DFT results

Q: What does PBEsol on r2SCAN geometries give for Pt solute in Nb4N3 (I4/mmm) (rich limits set by the pure elements or spontaneous vacancies, ignoring other compounds) (remark: the same calculation in r2SCAN missed its lab check)?
A: The equilibrium activation energy of diffusion by Nb vacancies, from its most stable site (Nb-rich) is 4.98 eV and the equilibrium activation energy of diffusion by Nb vacancies, from its most stable site (N-rich) is 2.94 eV.